First-principles data

According to r2SCAN+rVV10, C12H18O2S [P-1] has an atomic volume of 8.2 Å^3/atom.
At the r2SCAN level, Ca3TaN3 [Cmcm, no. 63] shows a bandgap pressure coefficient α_P of 0.2 meV/GPa, a calculated dE_g/d ln V of -0.02 eV, a calculated rate of change of the minimum vertical gap with the natural logarithm of volume of -0.02 eV and an incompressibility K of 86.3 GPa.
According to r2SCAN, orthorhombic Ni3Sn2 has an elastic modulus c11 of 244 GPa, an elastic modulus c12 of 93.1 GPa, an elastic modulus c13 of 104 GPa, an elastic modulus c22 of 277 GPa, an elastic modulus c23 of 89.9 GPa and an elastic modulus c33 of 233 GPa.
At the HSE06 level, Rb2Rh2USe6 [C2/m, no. 12] shows a calculated bandgap of 1.66 eV.
At the r2SCAN level, Pd5ZnSb [P4/mmm] shows a 4d-projected local density of states at the Fermi level per eV per palladium atom of 0.22, a 3d-projected local density of states at the Fermi level per eV per zinc atom of 0.012, a 5s-projected local density of states at the Fermi level per eV per antimony atom of 0.042 and a 5p-projected local density of states at the Fermi level per eV per antimony atom of 0.43.
At the r2SCAN+U level, NiTiMoO6 [P42nm, no. 102] shows an avg. Bader charge (Ni) of 1.41 e, an avg. Bader charge (Ti) of 2.42 e, an avg. Bader charge (Mo) of 2.96 e and an avg. Bader charge (O) of -1.13 e.
According to r2SCAN, TiWB [Fmmm, no. 69] has a principal EFG component V_zz at the B site of 1.26 ×10²¹ V/m², a η_Q(B) of 0.11, a magnitude of e²qQ/h at the B site of 1.24 MHz and a highest-frequency B NQR line of 0.619 MHz.
According to r2SCAN, Au6Al2Sn [C2/m, no. 12] has a reflectance at 450 nm of 67 %, a reflectance at 550 nm of 70 %, a reflectance at 633 nm of 76 % and a reflectance at 650 nm of 76 %.
At the r2SCAN+U level, SrNi2(AsO4)2·2H2O [C2/m, no. 12] shows a splitting between the top valence band and the next same-spin band of 0.21 eV.
At the r2SCAN level, Y6PSe2S3 [C2/m, no. 12] shows a resistivity × MFP, worst axis of 23.1 ×10⁻¹⁶ Ω m².
According to r2SCAN, Sc2PdAu [P4/mmm, no. 123] has an elastic modulus c11 of 170 GPa, an elastic modulus c12 of 87.8 GPa, an elastic modulus c13 of 98.8 GPa, an elastic modulus c33 of 161 GPa, an elastic modulus c44 of 45.4 GPa and an elastic modulus c66 of 29.4 GPa.
At the HSE06 level, CaMnO2Cl [C2/m] shows a calculated bandgap of 2.91 eV.
According to r2SCAN, Ti3Cu2Ga [P4/mmm, no. 123] has a real part of the dielectric function at 633 nm of 1.4 and an imaginary dielectric function ε_2(633 nm) of 16.
According to r2SCAN, K2SrBe2F8 [R-3m, no. 166] has a magnitude of e²qQ/h at the Sr site of 73.8 MHz, a highest-frequency Sr NQR line of 12.3 MHz, a principal EFG component V_zz at the Be site of -0.041 ×10²¹ V/m², a η_Q(Be) of 0.00, a magnitude of e²qQ/h at the Be site of 0.052 MHz and a highest-frequency Be NQR line of 0.026 MHz.
According to r2SCAN, Rb2CaZn2O4 [C2/m, no. 12] has an electron effective mass at 3° from the c axis of 0.43 m0 and an effective mass of electrons in the plane perpendicular to that direction of 0.35 m0.
At the HSE06 level, Cu2NiSnO4 [P2/m] shows a maximum magnitude of the atomic-sphere moment μ(Ni) of 1.71 Bohr magnetons.
According to r2SCAN, HfZr2Au4Sn4 [I-42m] has a Pugh's ratio B/G of 2.45, a P-wave velocity V_P of 3.98 km s⁻¹, a transverse elastic wave velocity v_t of 2.04 km s⁻¹, an average acoustic velocity of 2.29 km s⁻¹, a characteristic Debye temperature Θ of 236 K and a κ_ph,min of 0.54 W m⁻¹ K⁻¹.
According to r2SCAN, Cs2CaZn3F12 [R-3m, no. 166] has a minimum Zn–F interatomic distance of 1.91 Å, a minimum Ca–F interatomic distance of 2.26 Å and a minimum Cs–F interatomic distance of 3.10 Å.
According to r2SCAN + SOC, RbLi4NbO5 [P-1, no. 2] has a magnitude of the valence-band spin splitting of 0.00 meV, a k-linear spin-splitting coefficient of the valence band of 0.00 eV Å, a conduction-band spin splitting Δ_c of 0.00 meV and a CB spin-splitting coefficient α of 0.00 eV Å.
According to r2SCAN, TlH5P2O8 [C2/c] has a principal EFG component V_zz at the Tl site of -7.83 ×10²¹ V/m², a η_Q(Tl) of 0.73, a principal EFG component V_zz at the P site of 2.35 ×10²¹ V/m² and a η_Q(P) of 0.92.
At the r2SCAN+rVV10 level, C5H7N9 [Pc, no. 7] shows an elastic modulus c46 of 2.2 GPa.
According to r2SCAN+U, Co3Rh4O12 [Im-3, no. 204] has a Rh local moment of 0.37 Bohr magnetons and an O local moment of 0.10 Bohr magnetons.
According to r2SCAN+rVV10, Sr5PbTe6 [C2/m] has a centre of gravity of the occupied Te 5p states with respect to the top of the valence band of -1.20 eV.
At the r2SCAN level, Ca2AgSn2 [C2/m, no. 12] shows an average imaginary part of the interband relative permittivity (800–2500 nm) of 11.